With DFT (PBE), we obtain for a two-dimensional crystal of antimony telluride an electron affinity of 4.3 eV.
With DFT (PBEsol), we obtain for a sheet of NiBr2 (-2% uniaxial strain in its plane, at right angles to a shortest lattice vector) an electron affinity of 5.1 eV.
With DFT (PBEsol), we obtain for a two-dimensional crystal of Se3TeW2 (remark: doubtful) an electron affinity of 3.4 eV.
With rev-vdW-DF2, we obtain for a sheet of GeSb2Te4 (remark: doubtful) an electron affinity of 5.0 eV.
Calculations on a two-dimensional crystal of SSeZr with DFT (PBEsol) (remark: doubtful) yield an electron affinity of 5.2 eV.
Calculations on a two-dimensional crystal of S3Se3Ti2 with PBE+SOC (remark: doubtful) yield an electron affinity of 5.1 eV.
With DFT (PBEsol), we obtain for a sheet of Pt3GeSe4 (remark: doubtful) an electron affinity of 5.4 eV.
With DFT (PBE), we obtain for a sheet of InOCl an electron affinity of 5.2 eV.
Calculations on a two-dimensional crystal of Br4HgZn with DFT (PBEsol) yield an electron affinity of 4.8 eV.
Calculations on a two-dimensional crystal of titanium disulfide with rSCAN yield an electron affinity of 5.8 eV.
With DFT (r2SCAN), we obtain for a two-dimensional crystal of Ga2SeTe (remark: doubtful) an electron affinity of 3.7 eV.
With DFT (r2SCAN), we obtain for a sheet of In3GaS4 (-0.5% biaxial strain in its plane) (remark: doubtful) an electron affinity of 4.2 eV.
Calculations on a sheet of BiSb3S3Te3 (+1.5% biaxial strain in its plane) with hybrid DFT (HSE06) (remark: doubtful) yield an electron affinity of 4.3 eV.
With DFT (LDA), we obtain for a sheet of CdTeMoO6 (+1.5% biaxial strain in its plane) an electron affinity of 4.9 eV.
With DFT (PBEsol), we obtain for a sheet of InI (+0.8% biaxial strain in its plane) an electron affinity of 2.8 eV.
With hybrid DFT (HSE06), we obtain for a two-dimensional crystal of gallium telluride (+2.4% biaxial strain in its plane) an electron affinity of 3.9 eV.
With DFT (r2SCAN), we obtain for a two-dimensional crystal of HfSeTe (+6% biaxial strain in its plane) (remark: doubtful) an electron affinity of 4.5 eV.
With TPSS, we obtain for a two-dimensional crystal of AsBiS3 an electron affinity of 4.4 eV.
With DFT (LDA), we obtain for a two-dimensional crystal of germanium selenide an electron affinity of 3.5 eV.
Calculations on a sheet of ZrNBr (-2% biaxial strain in its plane) with DFT (PBEsol) yield an electron affinity of 4.2 eV.
With revPBE, we obtain for a two-dimensional crystal of Ga2SSe (+2% biaxial strain in its plane) (remark: doubtful) an electron affinity of 4.2 eV.
Calculations on a two-dimensional crystal of CdO4Sn3 with DFT (r2SCAN) (remark: doubtful) yield an electron affinity of 3.8 eV.
With HSE06@PBE, we obtain for a two-dimensional crystal of BiSbSe3 an electron affinity of 4.7 eV.
With HSE06@PBE, we obtain for a two-dimensional crystal of GeHfSiTe8Zr (+2% uniaxial strain along a shortest lattice vector, other dimensions held) an electron affinity of 3.8 eV.
Calculations on a two-dimensional crystal of MoTe4W (+1.6% biaxial strain in its plane) with DFT (PBE) yield an electron affinity of 3.9 eV.
Calculations on a two-dimensional crystal of In6SSe5 with DFT (PBE) (remark: doubtful) yield an electron affinity of 4.5 eV.
Calculations on a two-dimensional crystal of BiSbTe3 with hybrid DFT (HSE06) yield an electron affinity of 4.2 eV.
With DFT (PBE), we obtain for a sheet of PbFI (-1.5% biaxial strain in its plane) an electron affinity of 4.2 eV.
Calculations on a sheet of CdMgCl4 with hybrid DFT (HSE06) yield an electron affinity of 3.3 eV.
Calculations on a two-dimensional crystal of S3Se3Zr2 (+2% biaxial strain in its plane) with DFT (LDA) (remark: doubtful) yield an electron affinity of 4.9 eV.
Calculations on a two-dimensional crystal of Sb2Se2Te (+1.5% biaxial strain in its plane) with revPBE+SOC (remark: doubtful) yield an electron affinity of 4.9 eV.
With DFT (LDA), we obtain for a sheet of Mo2SeTe3 (remark: doubtful) an electron affinity of 4.2 eV.